Calculated properties

crystal  symmetry  theory  energy of formation [eV/atom]
AuRhS2  R-3m, no. 166  PBEsol  -0.42
LaPtAuIn  R3m, no. 160  SevenNet-l3i5 (machine-learned potential)  -0.82